{"formula": "silver copper indium sulfide (AgCuIn2S4)", "sg": "No. 82", "xc": "r2SCAN", "C16 [GPa]": 0.7}
{"formula": "Ge7Si9", "sg": "No. 6", "xc": "r2SCAN", "C46 [GPa]": 0.0}
{"formula": "LaInTe2", "sg": "Amm2", "xc": "r2SCAN+rVV10 and r2SCAN", "C11 [GPa]": 84.5, "C12 [GPa]": 41.0, "C13 [GPa]": 30.4, "C22 [GPa]": 89.5, "C23 [GPa]": 25.6, "C33 [GPa]": 100}
{"formula": "barium chromium oxide (Ba3CrO6)", "sg": "No. 36", "xc": "r2SCAN", "C11 [GPa]": 55.1, "C12 [GPa]": 25.0, "C13 [GPa]": 25.6, "C22 [GPa]": 50.0, "C23 [GPa]": 25.6, "C33 [GPa]": 83.6}
{"formula": "ZnGa2Se2S2", "sg": "C2", "xc": "r2SCAN", "C11 [GPa]": 103, "C12 [GPa]": 37.5, "C13 [GPa]": 11.4, "C22 [GPa]": 74.4, "C23 [GPa]": 36.5, "C33 [GPa]": 85.5}
{"formula": "huntite-type YSc3B4O12", "xc": "r2SCAN", "C11 [GPa]": 318, "C12 [GPa]": 152, "C13 [GPa]": 105, "C33 [GPa]": 198, "C44 [GPa]": 42.9, "C14 [GPa]": 32.6}
{"formula": "Mg3CaSi4O12", "sg": "No. 5", "xc": "r2SCAN", "C46 [GPa]": 10.7}
{"formula": "lead titanium oxide (Pb9TiO11)", "sg": "No. 75", "xc": "r2SCAN+rVV10 and r2SCAN", "C11 [GPa]": 134, "C12 [GPa]": 39.0, "C13 [GPa]": 24.7, "C33 [GPa]": 17.7, "C44 [GPa]": 25.6, "C66 [GPa]": 27.1}